First-principles data

* In₂Ga₃AlSb₆ (Pmm2, no. 25): PET-OMat-S (machine-learned potential) volume 32 Å³ per atom
* AlIn2GaAs4 (P-42m): PBEsol+D3(BJ) calculated band gap 0.2 eV
* Hf₂CrN₃ (C2/c, no. 15): DFT (LDA) density of states within about 0.4 eV of the Fermi level 0.438 states/eV per atom, spin polarisation near the Fermi level -0.55 %, largest spin moment on one atom 1.824 μB
* FeCoNi2 (I-4m2): EAM (force field) bulk modulus 160 GPa